DFT results

Task: estimate the GW (G₀W₀@r2SCAN) result for Ca2CdH6 (Fm-3m).
Answer: computed band gap Eg 2.10 eV

Q: What does HSE06 hybrid DFT give for tetragonal I4MnRb2 (#139) (biaxially strained by -2.25% in the (001) plane)?
A: The net magnetic moment μ is 0.00 μB per atom.

Q: What does CAM-B3LYP give for Rb2SeO2F4 (I4/mmm)?
A: The computed lowest direct band-gap energy E_dir is 8.422 eV.

Q: What does HSE06 hybrid DFT give for tetragonal Hf5W (#123)?
A: The volume per atom is 21.6 Å³/atom.

Q: What does r2SCAN meta-GGA give for monoclinic Pb5Se6Zn (#12)?
A: The mean bond length between the Zn site and its 6 nearest neighbours is 2.778 Å.

Task: estimate the EAM (force field) result for tetragonal Ag3TaTi4 (#123).
Answer: lowest q = 0 optical phonon frequency ν_opt (minus sign if imaginary) 41.26 cm⁻¹

Q: What does CAM-B3LYP give for CaSnO3 (R-3)?
A: The computed lowest direct band-gap energy E_dir is 8.243 eV.

Q: What does revM11 give for Ba4SeTe3 (Cmmm) (+0.8% biaxial strain in the (001) plane)?
A: The computed band gap Eg is 6.74 eV.

Task: estimate the MACE-MPA-0 (machine-learned potential) result for rhombohedral AgAlAu2 (#166).
Answer: elastic constant C44 34.74 GPa, VRH Poisson's ratio 0.398, polycrystalline longitudinal sound velocity 2.966 km/s, S-wave velocity of the polycrystalline material 1.219 km/s and Debye temperature (elastic) 157.6 K

In the lab, unstrained CuNbO3 (C2/m) shows a band gap of 2.0 eV (approximate value).
Task: estimate the DD-r2SCANH result for monoclinic CuNbO3 (#12) (biaxially strained by +0.8% in the (001) plane).
Answer: computed band gap Eg 2.44 eV

Task: estimate the evGW0@PBEsol result for tetragonal MoS4Sn (#82) (cell parameters taken from HfSnS4) (remark: doubtful).
Answer: computed band gap Eg 0.75 eV

Q: What does HISS give for hexagonal ordered Zr2NTe0.5Se0.5 (#187)?
A: The DOS within ~0.2 eV of EF is 0.311 states/eV per atom.

Q: What does HSE12s give for orthorhombic InMgScSi (#47)?
A: The K0 is 70 GPa.

Task: estimate the WC result for La3P2S (Immm).
Answer: DOS within ~0.2 eV of EF 0.289 states/eV per atom

Q: What does optB86b-vdW give for monoclinic HfPtSe6Sn (#8) (remark: doubtful: it includes the strain energy of another functional's geometry)?
A: The enthalpy of formation is -0.66 eV/atom.

Q: What does SevenNet-l3i5 (machine-learned potential) give for rhombohedral Al2Ga3N4Sb (#160)?
A: The enthalpy of formation is -0.64 eV/atom.

Task: estimate the r2SCAN meta-GGA result for orthorhombic AuTa (#51).
Answer: DOS within ~0.2 eV of EF 0.688 states/eV per atom, Fermi velocity averaged over the Fermi surface 4.962 10⁵ m/s, Drude plasma energy ħω_p averaged over directions 5.579 eV and orientation-averaged ρλ product 9.017 10⁻¹⁶ Ω m²

Task: estimate the r2SCAN+rVV10+SOC result for rhombohedral AuNi5Sn6 (#148) (under 12 GPa).
Answer: DOS within ~0.4 eV of EF 0.403 states/eV per atom

Q: What does r2SCAN meta-GGA give for trigonal Cd2CuPt3 (#164)?
A: The DOS within ~0.2 eV of EF is 0.513 states/eV per atom, the Drude plasma energy ħω_p averaged over directions is 6.688 eV, the ħω_p,ab is 6.816 eV, the free-carrier plasma energy in the c direction is 6.424 eV, the orientation-averaged ρλ product is 8.421 10⁻¹⁶ Ω m² and the ρλ figure of merit for basal-plane transport is 7.474 10⁻¹⁶ Ω m².

Task: estimate the GW (G₀W₀@HSE06) result for triclinic ordered Cu2ZnSi0.5Ge0.5Se2.5S1.5 (#1).
Answer: computed band gap Eg 1.78 eV

As measured, In2O3 (Ia-3) has a formation enthalpy of -221.3 kcal/mol (298 K).
Task: estimate the GGA-PBEsol result for hexagonal In2O3 (#194).
Answer: enthalpy of formation -1.59 eV/atom

Measurements on AlO3Sc (perovskite, Pnma) find a density of 4.28 g/cm³.
Q: What does r2SCAN meta-GGA give for monoclinic AlO3Sc (#11)?
A: The ρ is 3.723 g/cm3, the nearest-neighbor distance averaged over all atoms is 1.847 Å, the lattice parameter a is 5.385 Å, the lattice parameter b is 3.571 Å, the unit-cell parameter c is 5.750 Å and the lattice angle β of the conventional cell is 104.6 °.

Task: estimate the HSE06 hybrid DFT result for hexagonal O2RbSc (#194) (under 4.5 GPa).
Answer: volume change -3.882 %

Q: What does HSE06 hybrid DFT give for TaNiGa (F-43m) (-2% biaxial strain in the (001) plane)?
A: The volume per atom is 15.0 Å³/atom.